DFT results

TASK run on O_i near the SiO2/4H-SiC interface, polar (0001) and (000-1) faces, 0.3 Å into the 4H-SiC from interface 1, the Si face, (0001), of 4H-SiC against SiO2, bonded to 1 C + 1 Si at charge 0, bonded to 4 Si at charge -2 (remark: one site in one model; one charge is only metastable; its depth differs with its charge; the same calculation in HSE06 missed its lab check) finished: transition level above valence band of 4H-SiC (0/-1) = 5.84 eV, transition level above valence band of 4H-SiC (0/-2) = 3.29 eV